Simulation summary

Compound, Symmetry, Theory, Unit-cell parameter a [Å], Lattice parameter c [Å]
Cu3SbTe4, "I-42m, #121", r2SCAN meta-GGA, 6.075, 12.10